{"compound": "bare TiN(100) surface", "system": "reaction [C8H17O3P]H* + MoO2Cl2 → [C8H17O3P]MoOCl2(OH)* at a full inhibitor layer of octylphosphonic acid (bound by OctPO3H2 → PC8H18O3* + ½ H2; 5.0 per nm²), less one molecule per cell,, in-plane cell area 1.78 nm²", "method": "optB88-vdW//r2SCAN+rVV10", "remark": "not checked against measurements; a higher saddle may lie on the way; its electronic state is in doubt; the top may be a constrained point on the way into the layer", "saddle-point energy relative to the isolated reactants [eV]": -0.11}